{"compound": "Ag₄Cu intermetallic", "space_group": "R-3m", "system": "(0001) surface, 11.4 Å thick film", "method": "DFT (r2SCAN)", "mean nearest-neighbor separation [Å]": 2.753, "slab thickness d between the centres of the outermost atoms [Å]": 9.054, "shortest nearest-neighbor distance [Å]": 2.683}
{"compound": "indium aluminum phosphide (In₂Al₃P₅)", "space_group": "I-4m2", "system": "neutral indium-on-aluminum antisite defect (InAl) (site 2 of 2), pure-element reservoirs, 30-atom supercell", "method": "DFT (r2SCAN)", "E_form [eV]": 0.71}
{"compound": "W₂Ir₉Ni intermetallic", "space_group": "P4/mmm", "system": "neutral vacancy on the tungsten sublattice (VW), 48 atoms per supercell", "method": "MS-B86bl", "electronic DOS in a window of about ±0.4 eV centered on the Fermi energy [states/eV per atom]": 0.845}
{"compound": "Cu2 F4 O4 Pb3 Sr1", "space_group": "Amm2", "method": "SevenNet-l3i5 (machine-learned potential)", "atomic volume [Å^3/atom]": 15.4}
{"compound": "argutite (GeO₂)", "system": "germanium-site rhodium (RhGe), 1 of 8 replaced", "method": "optB88-vdW", "remark": "doubtful: differences from other cells or methods may come from unequal k-meshes, smearings or other settings", "largest local magnetic moment (spin contribution) [μ_B]": 0.554}
{"compound": "Na2TiTeO6", "space_group": "R3", "system": "N substituting for O (site 2 of 2), 1 in 18", "method": "hybrid DFT (HSE06)", "computed widest DOS gap near the Fermi level E_F [eV]": 2.521, "computed energy gap between occupied and unoccupied states [eV]": 2.521, "total spin moment per cell [μ_B]": 1, "largest local magnetic moment (spin contribution) [μ_B]": 0.725}
{"compound": "LaSc₅Al₄ intermetallic", "space_group": "P4/mmm", "system": "lanthanum-site barium (BaLa), 1 of 4 replaced", "method": "DFT (r2SCAN)", "a-axis lattice constant [Å]": 3.386, "c lattice constant [Å]": 18.94, "mean distance between the dopant and its 12 nearest neighbours [Å]": 3.557, "volume change per atom [%]": 1.153}
{"compound": "Ca₂Mg₃Zn intermetallic", "space_group": "P6₃/mmc", "system": "(10-10) surface, 15.9 Å thick film", "method": "DFT (r2SCAN)", "mean nearest-neighbor separation [Å]": 3.081, "slab thickness d between the centres of the outermost atoms [Å]": 14.24, "shortest nearest-neighbor distance [Å]": 2.899}
{"compound": "P2 Sb1 Se3 Y6", "space_group": "P-1", "system": "phosphorus-site arsenic (AsP), 1 of 6 replaced", "method": "vdW-DF-C09", "remark": "doubtful: it includes the strain energy of another functional's geometry", "ΔE_sub [eV]": 0.27}
{"compound": "zirconium niobium silicide (Zr₂NbSi₂)", "space_group": "P4/mbm", "system": "neutral niobium-on-zirconium antisite defect (NbZr), pure-element reservoirs, 30-atom supercell", "method": "hybrid DFT (HSE06)", "remark": "doubtful: it includes the strain energy of another functional's geometry", "E_form [eV]": 0.49}
{"compound": "antifluorite Mg₂Pb", "method": "hybrid DFT (HSE06)", "electronic DOS in a window of about ±0.4 eV centered on the Fermi energy [states/eV per atom]": 0.065}
{"compound": "Ti4FeNi", "space_group": "P4/mmm", "method": "hybrid DFT (HSE06)", "computed E_gap [eV]": 0.00}